Calculated properties

Formula  Symmetry  System  Method  Remark  Result
gas-phase dissociative ionization e⁻ + GeMe3(SiH3) → GeMe2(SiH3)⁺ + CH3 + 2 e⁻  -  -  B2GP-PLYP-D3(BJ)//ωB97X-D3(BJ)  not checked against measurements  thermochemical threshold energy at 0 K 9.71 eV
gaseous XeF4  -  name: xenon tetrafluoride  CCSD(T)//ωB97X-D3(BJ)  not checked against measurements  vertical ionization energy 13.04 eV; adiabatic ionization energy 12.49 eV; vertical electron affinity 1.34 eV; adiabatic electron affinity 2.99 eV; anion vertical detachment energy 4.89 eV
MFM capacitor at V = 0 (film: Pca21 Hf0.5Zr0.5O2 (001), both electrodes: Mo (110))  -  tFE = 6 cation layers, cation-ordered, Mo (bcc) strained to the FE, abrupt interfaces, single domain, P referenced to Fm-3m fluorite  PBEsol on r²SCAN+rVV10 geometries  not checked against measurements; the film is so thin that its interfaces distort its middle  out-of-plane electric field in the film (negative if it opposes the polarization) -1.1 MV/cm
Ge-H oxidation of GeH(GeH3)2-H (Ge cluster model) by H2O2(aq)  -  1 further explicit water, etchant at 1 mol/L, one-step oxidation  PBE0-D3(BJ)/SMD//B3LYP-D4  this method missed its lab check; the change with temperature is unreliable; B3LYP-D4 and ωB97M-V disagree, so the saddle may be misplaced; ωB97M-V's barriers for Ge and SiGe are far above those from measured etch rates  log10 of the Eyring rate per bond in s⁻¹ (80 °C, 1 mol/L of etchant) -6.9
Cl⁻ + CoCl(NH2) dissociation channel of isolated CoCl2(NH2)⁻  -  -  ωB97M-V//ωB97X-D3(BJ)  not checked against measurements  dissociation energy at 0 K 2.16 eV
rearrangement of a ring-shaped C5 cluster adsorbed on Mo(110) into adsorbed CCCCC  -  ring-C5: a ring of bare carbon atoms  harmonic transition-state theory on rev-vdW-DF2  this method missed its lab check on barriers  log10 of the forward rate constant in s⁻¹ (200 °C) 9.5; log10 of the forward rate constant in s⁻¹ (300 °C) 10.2; log10 of the forward rate constant in s⁻¹ (400 °C) 10.6; log10 of the backward rate constant in s⁻¹ (300 °C) -1.3
rutile (O2Ti)  -  F substituting for O, charge +1, atom: O with 3 Ti at 1.82 to 2.02 Å, 3.9 Å from the defect  HSE06 ΔSCF on r²SCAN geometries  such values missed their lab check  core-level O 1s binding-energy shift (relative to the perfect crystal) 0.33 eV
a-GeS2  -  reaction Ge-S + HF → Ge-F + H-S of one molecule with one Ge-S bond, search over bonds of this kind, lowest result  rev-vdW-DF2 on r²SCAN+rVV10 geometries  the same calculation in r2SCAN+rVV10 missed its lab check on reaction energies; a learned potential made the glass; the attacked bond doesn't fully break  reaction energy (from the free gas and the empty glass, negative if favourable) -0.69 eV
amorphous InGaZnO4  -  O atom (bonded to 3 In; to 3 In and 1 Ga without the defect; 1.60 Å from the defect) at an O vacancy (charge +2; the missing O was bonded to 2 In and 1 Zn; nearest metals In at 1.9 Å, In at 2.3 Å, Zn at 2.4 Å, Ga at 3.4 Å and Ga at 3.5 Å)  r²SCAN  not checked against measurements; a learned potential made the glass; includes a lasting rearrangement of the glass; without the cell's charged background, about 0.2 eV higher per unit of positive charge; with the core hole its sign may differ  initial-state O 1s binding-energy shift (relative to its element's mean in the defect-free film) 0.17 eV; initial-state O 1s binding-energy shift (relative to the same atom without the defect) 0.05 eV
amorphous Si3N4 with 4.3 NH2 and 4.3 NH per nm²  -  reaction Ru(cymene)(chd) → Ru(cymene)* + chd (Ru(cymene)(chd) = (1,3-cyclohexadiene)(p-cymene)ruthenium), 1.16 nm² cell, gas at 10 Pa  transition-state theory on rev-vdW-DF2//r²SCAN+rVV10  this method missed its lab check on sticking probabilities; a lower path may exist; its edge-sharing tetrahedra may be unusually reactive; one patch of a glass that a learned potential made; the slab has a lower form; with estimated vibrations  log10 of the rate constant of the reaction from the adsorbed state in s⁻¹ (250 °C) -14.0
RuTi  Pm-3m  Mo migration by the vacancy mechanism, on Ti's site, paired with a vacancy of Ti  r²SCAN  this method missed its lab check  activation energy of diffusion at a fixed vacancy concentration 2.93 eV
gas-phase dissociative electron attachment e⁻ + SiH2MeCl → SiH2Cl⁻ + CH3  -  -  PBE0-D3(BJ)//ωB97X-D3(BJ)  not checked against measurements  thermochemical threshold energy at 0 K 1.99 eV
clean (110) surface of tungsten  -  MoCl5 adsorbed, simulation cell cross-section 1.13 nm²  r²SCAN+rVV10  a lower, reacted state exists  change in the cell's dipole moment on adsorption (positive if its positive end points outward) -0.40 e Å; change in work function on adsorption 0.64 eV; zero-point correction to the adsorption energy 0.01 eV; harmonic entropy of adsorption (250 °C, 1 bar) -198 J/(mol K)
SiO2/Si(001) under 1.5% biaxial compressive strain  -  mean line of the regular Si atoms inside the Si in a stack  PBEsol on HSE06 geometries  one small model of the interface; the frozen core made Si's shifts 12% too large in test molecules  standard deviation over atoms of the initial-state Si 2p shift 0.08 eV
near-interface Si_C defect in SiO2/4H-SiC(1-100)  -  site in the amorphous SiO2 film, 0.2 Å off interface 1, bonds to 1 oxygen and 3 silicon  HSE  one site in one model; one charge is only metastable; includes a wider rearrangement of the stack; this method missed its lab check; includes rebonding  vertical level above valence band of 4H-SiC (charge +2 to +1) 0.70 eV; relaxation energy after the vertical transition (charge +2 to +1) 0.92 eV; mass-weighted displacement ΔQ between the charge states (+2/+1) 10.5 amu^½ Å
Mo solute at the (10-12)[1-210] symmetrical tilt grain boundary in hcp Ru  -  solute concentration at the boundary of 1 atom/0.69 nm²  r²SCAN  only its sign was checked against measurements  Rice-Wang change in the work of separation per solute atom (negative if embrittling) (solute left where the cleavage finds it) 0.09 eV; change in the work of separation per area (solute left where the cleavage finds it) 0.02 J/m²
Ag3Pt  #221  relaxed using the r2SCAN functional  r²SCAN  -  mean Fermi velocity 10.9 ×10⁵ m/s
D019 Ni3Zr  -  relaxed using the r2SCAN functional  r²SCAN + Boltzmann transport with a constant mean free path  this method missed its lab check; the bands' parts of the mean Hall coefficient nearly cancel, so unequal scattering could change even its sign; so anisotropic that a polycrystal's value can lie far from the mean  apparent carrier density from the size of the mean Hall coefficient at 295 K 3.84 ×10²² cm⁻³; Hall mobility at 295 K per nm of mean free path 0.527 cm²/(V s)
BN  #216  O interstitial, defects of charge -2 at 1×10²⁰ cm⁻³, 300 K, single-mode relaxation time approximation, no scattering by free electrons or holes  PBEsol (partly with r²SCAN force constants) + T-matrix and Boltzmann transport  the same calculation in r2SCAN missed its lab check on dopants that give free carriers; the defect's scattering is probably a little low  phonon frequency (below which 50% of the heat is carried) 5.0 THz; phonon mean free path (below which 50% of the heat is carried) 870 nm
dissociative electron ionisation of an isolated MoCl2Br2 molecule giving neutral MoClBr2, Cl⁺ and 2 outgoing electrons  -  -  PBE0-D3(BJ)//ωB97X-D3(BJ)  not checked against measurements  thermochemical threshold energy at 0 K 16.43 eV
surface-fluorinated monoclinic ZrO2(-111) (F coverage: 18.0 atoms/nm²)  -  reaction Zr* + F* + SiH4(g) → ZrH* + SiH3F(g) at a top Zr atom (originally bonded to already come out onto the surface, 6.4 Å from its site, and has 6 F), rebuilt surface, 1.33 nm² simulation cell  rev-vdW-DF2//r²SCAN+rVV10  not checked against measurements; includes a rearrangement of the surface; the surface has many rebuilt forms, and lower ones may exist; the surface is metastable, as it has a lower form  reaction energy of the ligand's uptake 1.20 eV
the gas-phase dissociative ionization e⁻ + SF2Cl → SF2⁺ + Cl + 2 e⁻  -  -  B2GP-PLYP-D3(BJ)//ωB97X-D3(BJ)  not checked against measurements  thermochemical threshold energy at 0 K 10.98 eV
ZrO2 (polar orthorhombic Pca2₁) doped with Sr on 3.12% of the cation sublattice and charge-balanced by vacancies on 1.56% of O sites  -  cell relaxed to zero stress, single Zr31SrO63 SQS, lowest-energy polarization inversion path found with no imposed uniformity, 32 f.u.  HSE06 on r²SCAN+rVV10 geometries  not checked against measurements; the saddle is unconfirmed  switching barrier 26.8 meV per formula unit
NO* on Al-terminated Al3Ti(110)  -  -  detailed balance with unit sticking on optB88-vdW//rev-vdW-DF2  the same calculation in rev-vdW-DF2 missed its lab check on binding energies  log10 of the desorption rate constant in s⁻¹ (200 °C) -16.3; log10 of the desorption rate constant in s⁻¹ (300 °C) -10.5; log10 of the desorption rate constant in s⁻¹ (400 °C) -6.4